Simulation summary

Task: estimate the rev-vdW-DF2 result for Mo(PhEt)2 adsorbed on Mo(110) precovered with 9.1 CO per nm² (1.75 nm² cell, PhEt: ethylbenzene) (remark: includes a transfer of charge that depends on the cell, and is probably overstated).
Answer: maximum C-C bond length within the adsorbate 1.53 Å and longest Mo–C bond in the adsorbed species 2.32 Å

Task: estimate the rev-vdW-DF2 result for cyclo[CH2CH2CH2CH2CH2CH2CH2CH2]/η2-CuAl(001), Al/Cu termination, axes b < c < a.
Answer: maximum C-C bond length within the adsorbate 1.54 Å